Relaxed structures from a DFT study of randomly placed F atoms on W sites in W (Im-3m); 12.0 per 100 lattice sites

They can include metastable forms, forms that only their symmetry keeps from distorting, and reference structures, such as a clean host or a free molecule. Many lattices were held, and may come from another functional. Learned potentials proposed many of the starting structures, and made any amorphous part.

A periodic cell (24 F and 176 W atoms), relaxed in PBEsol with the lattice free:
200
Lattice="-3.1465 -6.263 -12.4553 3.1423 -12.5582 6.2448 -14.0755 -1.5696 4.6517" pbc="T T T"
W -4.749 -7.865 -10.887
W -3.143 -6.318 -9.38
W -6.298 -9.433 -9.31
W -3.142 -9.384 -9.295
W -6.307 -6.287 -9.31
F -3.245 -14.108 -7.801
W -7.854 -10.965 -7.781
W -4.713 -10.981 -7.759
W -4.724 -7.868 -7.778
W -14.124 -7.822 -7.766
W -7.862 -7.842 -7.754
W -4.716 -4.735 -7.776
W -1.562 -10.911 -7.749
W -10.961 -7.847 -7.747
F -1.207 -12.946 -7.189
F -9.491 -10.375 -6.301
W -3.128 -15.671 -6.192
W -6.239 -15.648 -6.226
W -9.393 -12.644 -6.211
W -6.262 -12.563 -6.245
W -3.175 -12.595 -6.238
W -15.691 -9.462 -6.25
W -12.589 -9.361 -6.216
W -6.283 -9.399 -6.199
W -3.134 -9.407 -6.214
W -12.534 -6.265 -6.223
W -9.424 -6.279 -6.213
W -6.301 -6.278 -6.199
W -3.175 -6.305 -6.185
W -4.686 -17.252 -4.67
W -10.996 -14.158 -4.73
W -1.544 -14.198 -4.661
W -14.088 -14.148 -4.699
W -7.835 -14.126 -4.66
W -4.71 -14.107 -4.671
W -14.127 -10.976 -4.672
W -11.06 -10.958 -4.684
W -4.696 -11 -4.676
W -1.593 -10.962 -4.661
W -10.986 -7.862 -4.666
W -7.887 -7.887 -4.673
W -14.151 -7.838 -4.712
W -1.569 -4.766 -4.652
W -7.819 -17.273 -4.638
W -1.605 -17.303 -4.633
W -7.798 -10.974 -4.645
W -1.673 -7.853 -4.63
W -4.697 -7.823 -4.641
W -7.863 -4.686 -4.65
W -4.674 -4.748 -4.643
F -9.368 -15.578 -4.389
F -12.618 -17.863 -3.178
W -12.536 -12.559 -3.224
W -15.664 -6.21 -3.153
W -9.398 -18.878 -3.096
W -6.285 -18.823 -3.096
W 0.002 -15.757 -3.106
W -6.27 -15.702 -3.087
W -3.13 -15.684 -3.09
W -12.511 -15.626 -3.142
W -6.294 -12.555 -3.128
W -3.141 -12.557 -3.076
W -9.428 -12.516 -3.129
W -12.558 -9.381 -3.122
W -9.446 -9.406 -3.12
W -6.28 -9.403 -3.087
W -3.155 -9.447 -3.116
W -0.089 -9.392 -3.085
F -15.635 -8.333 -3.094
W -12.562 -6.298 -3.106
W -9.426 -6.266 -3.103
W -6.315 -6.288 -3.135
W -6.221 -3.204 -3.106
W -3.121 -3.162 -3.116
F -3.175 -6.381 -1.93
W -7.828 -17.244 -1.572
W -10.974 -14.128 -1.64
W -7.85 -14.127 -1.599
W -14.1 -11.024 -1.586
W -1.564 -7.873 -1.566
W -4.743 -7.849 -1.55
W -4.74 -4.77 -1.584
W -1.516 -4.816 -1.648
W -14.141 -4.713 -1.595
W -10.985 -4.7 -1.567
W -7.878 -4.722 -1.562
W -14.137 -17.428 -1.51
W -4.705 -17.259 -1.527
W -10.805 -17.179 -1.543
W -1.587 -14.155 -1.512
W -4.706 -14.12 -1.543
W -11.041 -10.962 -1.539
W -7.857 -10.968 -1.544
W -4.722 -10.997 -1.545
W -1.56 -10.997 -1.547
F -13.979 -8.948 -1.465
W -10.998 -7.834 -1.521
W -7.88 -7.848 -1.538
F -0.695 -1.393 -1.536
F -12.615 -19.007 -1.178
F -0.162 -12.626 -1.147
F -14.219 -14.18 -0.315
W -12.611 -12.547 -0.191
W -12.49 -15.858 -0.112
W -6.328 -6.293 -0.077
W -9.382 -15.693 -0.041
W -6.268 -15.686 0.032
W -3.128 -15.689 0.049
W -0.021 -15.729 0.045
W -9.444 -12.576 -0.015
W -6.294 -12.557 -0.027
W -9.439 -9.413 -0.013
W -3.148 -9.42 -0.006
W -0.104 -9.386 0
W -9.447 -6.282 0.037
W 0.063 -6.343 -0.026
W -12.559 -6.239 -0.036
F -2.945 -5.272 0.005
W -0.068 -3.223 0.007
W -3.155 -3.082 0.004
W -0.085 -0.025 0.002
W -3.182 -12.563 0.081
W -6.282 -9.385 0.057
W -9.413 -3.197 0.073
W -6.235 -3.234 0.051
F -12.573 -9.45 1.229
W -11.018 -17.286 1.498
W -10.937 -14.171 1.523
W -7.889 -14.106 1.521
W 1.498 -14.12 1.545
W -11.033 -11.124 1.466
W -7.879 -10.975 1.542
W -14.066 -7.817 1.501
W -11.039 -7.8 1.533
W -1.597 -7.813 1.528
W -14.133 -4.73 1.495
W -7.857 -1.538 1.545
W -7.83 -17.236 1.591
W -4.69 -14.147 1.587
W -1.573 -14.066 1.587
F -13.071 -13.846 1.635
W -4.711 -10.963 1.583
W -1.579 -11.015 1.555
W -7.977 -7.91 1.612
W -4.614 -7.803 1.607
W -1.526 -4.776 1.615
W -10.979 -4.745 1.6
W -7.925 -4.664 1.613
W -4.693 -1.566 1.56
W -4.672 -4.703 1.707
F -6.178 -6.348 2.087
W -6.369 -12.409 2.961
W -9.421 -15.706 3.093
W -9.452 -12.557 3.136
W -0.031 -12.566 3.088
W -12.516 -12.512 3.144
W -9.367 -9.466 3.128
W -3.113 -9.394 3.088
W -0.067 -9.431 3.086
W -0.026 -6.256 3.059
W -12.545 -6.239 3.091
W -12.496 -3.137 3.087
W -9.438 -3.115 3.125
W -6.275 -3.107 3.128
W -12.583 -15.765 3.152
W -6.277 -9.379 3.181
W -3.101 -6.326 3.195
F -11.462 -9.225 3.277
F -8.078 -6.27 3.316
F -6.176 -14.574 3.425
F -3.547 -12.518 4.143
W -10.983 -14.151 4.649
F -12.008 -11.015 4.601
W -1.551 -10.95 4.642
W -7.922 -14.202 4.714
W -1.462 -14.174 4.691
W 1.485 -10.978 4.67
W -7.982 -10.931 4.668
W -4.606 -10.755 4.656
W -7.763 -7.876 4.737
W -4.741 -7.856 4.701
W -10.97 -7.753 4.721
W -10.945 -4.705 4.682
W -7.819 -4.602 4.653
W -4.54 -14.4 4.832
F -5.813 -12.667 4.986
F -9.513 -6.305 5.041
W -9.403 -15.691 6.232
W -9.443 -12.566 6.222
W 0.001 -12.578 6.22
W -12.486 -12.521 6.227
W -12.508 -9.398 6.23
W -9.424 -9.401 6.218
W -12.548 -6.277 6.248
W -3.094 -12.578 6.302
F -6.387 -10.927 6.439
W -11.048 -14.094 7.738
W -7.876 -14.087 7.794
W -7.904 -11.133 7.777
W -11.025 -10.97 7.808

A periodic cell (24 F and 176 W atoms), relaxed in PBEsol with the lattice free:
200
Lattice="-0.0009 -6.267 -12.4815 -12.5095 -6.2838 3.1279 -6.2405 12.5439 -6.2461" pbc="T T T"
F -7.836 4.769 -16.2
W -18.699 -0.005 -15.571
W -15.591 0 -15.598
W -12.45 -0.006 -15.594
W -9.341 -0.017 -15.59
W -12.437 3.131 -15.567
W -9.315 3.142 -15.63
W -6.23 3.101 -15.599
W -6.172 6.268 -15.604
W -6.22 0.016 -15.549
W -4.687 -1.581 -14.075
W -17.146 1.601 -14.052
W -14.033 1.569 -14.065
W -17.147 -1.574 -14.016
W -14.033 -1.584 -14.024
W -10.917 -1.576 -14.043
W -7.787 -1.596 -14.047
W -10.857 1.535 -14.048
W -7.833 1.574 -14.017
W -4.656 1.623 -14.014
W -10.852 4.729 -14.048
W -7.764 4.724 -13.846
W -15.612 -6.273 -12.453
W -12.425 -6.314 -12.451
W -12.456 -3.165 -12.498
W -9.35 -3.148 -12.464
W -6.215 -3.072 -12.513
W -3.121 -3.15 -12.471
W -15.587 0.044 -12.506
W -12.465 -0.022 -12.464
W -6.26 -0.01 -12.459
W -15.623 3.115 -12.489
W -12.535 3.093 -12.481
F -10.315 3.144 -12.496
W -6.29 3.129 -12.453
W -9.392 6.305 -12.483
W -3.115 -6.263 -12.441
W -9.306 -6.242 -12.416
F -6.302 -5.279 -12.375
W -9.334 -0.046 -12.444
W -3.152 -0.046 -12.439
F -15.653 -2.906 -11.795
F -6.194 6.394 -11.514
W -13.98 -4.761 -11.048
W -14.059 -1.605 -10.984
W -4.628 -1.541 -11.031
W -4.712 4.724 -10.964
W -7.848 7.857 -10.953
W -14.046 -7.856 -10.882
W -10.898 -7.843 -10.871
W -7.752 -7.812 -10.864
W -4.667 -7.805 -10.899
W -10.872 -4.681 -10.879
W -1.518 -4.681 -10.907
W -17.146 -1.606 -10.922
W -10.907 -1.627 -10.882
W -7.881 -1.64 -10.885
W -1.547 -1.607 -10.879
W -17.181 1.528 -10.879
W -14.035 1.547 -10.883
W -7.843 1.582 -10.87
W -4.702 1.564 -10.855
W -14.053 4.661 -10.945
W -10.903 4.715 -10.883
W -7.936 4.66 -10.898
W -7.759 -4.767 -10.817
W -4.606 -4.719 -10.822
W -10.946 1.51 -10.823
F -8.241 -3.341 -9.378
W -12.359 -3.111 -9.382
W -15.596 -0.044 -9.376
W -3.031 0.114 -9.369
W -6.328 0.179 -9.373
W -12.464 3.13 -9.368
W -12.472 -9.423 -9.346
W -12.456 -6.303 -9.322
W -9.386 -6.322 -9.308
W -6.194 -6.305 -9.284
W -3.132 -6.247 -9.337
W -3.073 -3.279 -9.254
W -12.497 -0.042 -9.326
W -9.39 -0.019 -9.321
W -15.605 3.124 -9.342
W -3.167 3.149 -9.334
W -9.399 3.161 -9.252
W -6.309 3.19 -9.319
W -12.416 6.186 -9.32
W -9.37 6.258 -9.335
W -6.28 6.279 -9.277
W -6.249 9.388 -9.337
F -6.453 -1.949 -9.235
W -15.712 -3.073 -9.118
F -4.321 -1.528 -8.957
F -14.16 -4.82 -8.852
F -14.334 5.36 -7.941
W -10.944 -7.877 -7.781
W -7.815 -7.904 -7.801
W -1.5 -4.762 -7.799
W -10.906 -4.706 -7.769
W -10.897 -1.604 -7.792
W -14.058 1.536 -7.786
W -17.159 1.573 -7.834
W -4.694 1.604 -7.756
W -17.214 4.627 -7.79
W -4.682 4.72 -7.803
W -7.81 7.843 -7.763
W -10.879 7.902 -7.803
W -7.835 -4.764 -7.731
F -4.574 -3.418 -7.656
F -14.037 -2.827 -7.747
W -7.931 -1.489 -7.68
W -10.931 1.515 -7.735
W -7.792 1.538 -7.707
F -12.193 4.614 -7.727
W -7.855 4.723 -7.734
F -2.645 -1.668 -7.543
F -5.981 -1.434 -6.846
W -12.513 -0.053 -6.255
W -15.613 -0.025 -6.259
W -6.242 3.13 -6.264
W -15.543 6.201 -6.287
F -10.38 6.498 -6.323
W -12.508 -9.417 -6.207
W -12.54 -6.282 -6.236
W -9.366 -6.294 -6.219
W -6.251 -6.304 -6.228
W -6.286 -3.389 -6.199
W -9.342 -3.158 -6.208
W -12.485 -3.14 -6.242
W -9.335 -0.022 -6.187
W -3.092 -0.003 -6.247
W -15.606 3.137 -6.23
W -12.466 3.09 -6.154
W -9.388 3.14 -6.173
W -3.134 3.13 -6.207
W -6.243 6.28 -6.207
W -6.222 9.425 -6.188
W -9.272 9.485 -6.188
W -3.09 -3.193 -6.112
W -12.537 6.379 -6.128
F -10.919 4.443 -5.777
W -10.977 -7.859 -4.666
W -14.054 -4.681 -4.691
W -10.953 -4.693 -4.668
W -14.074 -1.571 -4.657
W -10.973 -1.611 -4.694
W -14.047 1.542 -4.676
W -4.704 1.478 -4.661
W -1.577 1.548 -4.697
W -17.164 1.563 -4.672
W -17.156 4.68 -4.672
W -4.654 4.74 -4.655
W -14.004 7.806 -4.683
W -10.825 7.84 -4.674
W -7.814 7.789 -4.703
W -7.788 -4.772 -4.575
W -4.746 -4.75 -4.588
F -6.657 -1.604 -4.553
W -4.605 -1.578 -4.619
W -1.512 -1.567 -4.624
W -10.957 1.496 -4.622
W -7.891 1.574 -4.617
W -14.044 4.672 -4.643
W -7.766 4.739 -4.595
W -4.681 7.881 -4.624
F -6.296 2.996 -4.026
F -9.457 -1.956 -3.323
W -12.523 -9.393 -3.144
W -12.506 -6.285 -3.105
W -9.407 -6.348 -3.105
F -7.509 -3.308 -3.14
W -12.521 -3.128 -3.106
W -3.143 -3.12 -3.083
W -6.235 -0.072 -3.064
W -15.64 0.001 -3.088
W -12.512 -0.038 -3.078
W -3.122 -0.009 -3.102
W -9.332 0.054 -3.077
W -15.594 3.121 -3.075
W -12.46 3.128 -3.117
W -3.118 3.119 -3.098
W -9.384 3.167 -3.086
W -10.951 -4.85 -1.578
F -11.122 -2.726 -1.573
W -10.904 1.524 -1.553
W -7.781 1.487 -1.6
W -4.685 1.516 -1.596
W -14.083 -1.555 -1.539
W -4.693 -1.552 -1.532
W -1.523 -1.551 -1.509
W -14.041 1.57 -1.533
W -1.535 1.563 -1.543
W -7.573 -4.557 -1.434
F -9.021 -3.077 -1.275
W -7.724 -1.537 -1.248
W -12.448 -6.257 0.024
W -12.524 -3.116 0.012
W -6.115 -3.074 0.095
F -9.353 -3.155 1.481
W -10.911 -4.733 1.581

A periodic cell (24 F and 176 W atoms), relaxed in PBEsol with the lattice free:
200
Lattice="0.0048 12.5156 6.2085 0.0458 6.2983 -12.4983 -15.7054 -0.0276 0.0434" pbc="T T T"
W -0.013 6.325 -12.474
F -13.579 6.335 -12.392
W -10.877 7.755 -11.077
W -4.664 7.816 -10.97
W -1.497 7.879 -10.935
F -8.019 9.099 -10.687
F -12.944 7.737 -10.648
W -9.327 6.24 -9.379
W -6.249 6.269 -9.412
W -3.122 6.294 -9.397
W 0.019 6.276 -9.377
W -15.65 9.393 -9.364
W -3.052 9.457 -9.389
W 0.027 12.536 -9.379
W -9.614 9.246 -9.312
W -12.64 9.491 -9.254
F -6.839 10.808 -9.275
W -12.638 6.134 -9.192
F -11.263 7.837 -8.759
F -4.939 9.836 -8.541
F -9.732 12.59 -8.126
F -7.513 12.828 -8.064
W -10.962 4.667 -7.764
W -7.83 4.663 -7.803
W -4.7 4.726 -7.817
W -1.552 4.73 -7.815
W -7.86 7.788 -7.776
W -4.729 7.824 -7.849
W -1.565 7.908 -7.845
W -11.126 10.938 -7.809
W -14.118 10.96 -7.77
W -1.53 11.012 -7.813
W -4.577 14.139 -7.789
W -14.011 14.17 -7.792
W -10.992 14.23 -7.838
F -1.215 15.281 -7.796
W -14.135 4.655 -7.736
W -14.202 7.83 -7.716
W -8.001 10.758 -7.571
F -3.348 15.84 -7.455
W -9.398 6.261 -6.256
W -6.251 6.28 -6.261
W -3.119 6.315 -6.306
W -0.006 6.35 -6.269
W -3.149 12.477 -6.311
W -6.244 12.572 -6.293
F -11.386 12.665 -6.305
W -6.341 15.626 -6.282
W -6.279 18.789 -6.26
W -6.203 3.164 -6.237
W -12.538 6.243 -6.225
W -9.492 9.328 -6.202
W -12.551 9.368 -6.227
W -6.308 9.402 -6.227
W -3.114 9.407 -6.247
W -0.014 9.396 -6.225
W -0.115 12.592 -6.23
F -13.688 12.702 -6.248
W -15.628 15.648 -6.162
W -9.388 15.633 -6.248
W -12.473 15.688 -6.194
W -9.323 12.481 -5.995
F -15.673 3.303 -5.367
F -1.552 6.704 -4.762
W -4.677 14.102 -4.762
W -1.529 17.226 -4.759
W -1.566 4.569 -4.712
W -14.054 4.708 -4.716
W -10.947 4.671 -4.661
W -7.81 4.7 -4.683
W -4.642 4.747 -4.667
W -10.987 7.787 -4.669
W -7.826 7.817 -4.667
W -4.711 7.819 -4.696
W -1.569 10.947 -4.705
W -4.706 10.963 -4.746
W -7.811 14.089 -4.704
W -1.568 14.106 -4.742
W -10.923 17.201 -4.68
W -7.817 17.223 -4.692
W -4.658 17.201 -4.73
W -14.099 7.837 -4.645
W -10.996 10.914 -4.622
W -7.829 10.928 -4.618
W -14.112 10.959 -4.639
F -12.598 14.1 -4.608
W -14.079 17.163 -4.631
F -3.115 7.435 -3.429
W -3.108 3.161 -3.157
W -3.12 9.479 -3.181
W -3.114 12.565 -3.152
W 0.002 12.57 -3.165
W -6.244 15.648 -3.159
W -3.117 15.681 -3.199
W 0.037 15.654 -3.16
W -15.644 3.081 -3.051
W -12.537 3.108 -3.103
W -9.387 3.113 -3.08
W -6.237 3.144 -3.107
W -15.645 6.249 -3.085
W -12.526 6.24 -3.096
W -9.391 6.236 -3.087
W -6.254 6.253 -3.113
W -12.542 9.381 -3.084
W -9.425 9.375 -3.092
W -6.225 9.365 -3.105
W 0.024 9.4 -3.148
W -12.597 12.518 -3.052
W -9.376 12.491 -3.058
W -6.217 12.526 -3.141
W -12.611 15.63 -3.103
W -9.407 15.623 -3.122
F -10.945 14.087 -2.946
W -4.698 4.648 -1.609
W -1.552 4.708 -1.606
W -1.455 7.821 -1.571
W -14.111 10.951 -1.559
W -4.648 11.013 -1.618
W -1.575 10.977 -1.597
W -7.794 14.075 -1.55
W -4.67 14.107 -1.603
W -1.54 14.142 -1.584
W -7.76 1.526 -1.526
W -14.08 1.558 -1.509
W -10.973 1.56 -1.524
W -1.532 1.582 -1.549
W -4.687 1.728 -1.497
W -14.115 4.696 -1.531
W -10.967 4.666 -1.518
W -7.787 4.664 -1.54
W -14.096 7.813 -1.54
W -10.973 7.823 -1.54
W -7.813 7.829 -1.549
W -10.982 10.969 -1.526
W -7.821 10.964 -1.545
W -14.16 14.071 -1.516
F -3.505 7.896 -1.311
W -6.211 6.291 -0.068
W -3.14 15.634 -0.067
W -9.368 0.018 0.031
W -3.12 0.034 0.004
W -15.657 3.117 0.043
W -9.349 3.082 0.03
W -3.096 3.149 -0.042
W -12.524 3.171 0.006
W -15.687 6.264 0.017
W -12.525 6.267 0.039
W -9.401 6.26 0.042
W -3.116 6.27 -0.04
W -12.54 9.373 0.045
W -9.399 9.39 0.027
W -6.345 9.387 0.014
W 0 9.416 -0.048
F -4.222 9.551 -0.031
W -12.54 12.513 0
W -9.403 12.532 0.001
W -6.211 12.53 -0.014
W -3.098 12.547 -0.002
W 0.006 12.502 -0.019
W -12.504 15.597 -0.041
W -9.385 15.61 -0.023
W -7.808 4.855 1.373
F -5.931 3.195 1.463
W -4.601 4.768 1.458
W -1.617 7.84 1.467
W -1.546 10.906 1.536
W -14.078 14.04 1.538
W -1.594 14.038 1.536
W -10.959 14.068 1.529
W -14.157 4.709 1.594
W -10.97 4.677 1.62
W -1.545 4.711 1.556
W -10.943 7.823 1.626
W -7.824 7.846 1.579
W -14.118 7.872 1.562
W -4.632 7.896 1.563
W -14.113 10.933 1.597
W -4.614 10.926 1.624
W -10.95 10.959 1.579
W -7.785 10.968 1.585
W -7.9 14.073 1.553
F -5.754 13.949 1.654
W -3.074 9.407 2.994
W -12.603 6.271 3.082
W -3.065 6.316 3.14
W -5.989 6.427 3.057
W -6.343 9.347 3.146
W -9.399 9.404 3.148
W -15.64 12.46 3.141
W -12.508 12.516 3.126
W -3.012 12.562 3.111
F -15.501 8.332 3.241
W -12.533 9.439 3.155
F -5.075 12.249 3.16
W -9.359 12.52 3.153
W -14.037 10.913 4.748
W -7.859 10.898 4.669
W -1.46 11.026 4.674
W -11.002 10.97 4.762
F -4.711 11.259 5.549
